r2SCAN+rVV10 predicts that CaSi7N10 (space group Pc) has a crystallographic density D_x of 2.96 g/cm³, an energy relative to the most stable decomposition products of 60 meV atom⁻¹ and an energy of cohesion of 5.99 eV atom⁻¹.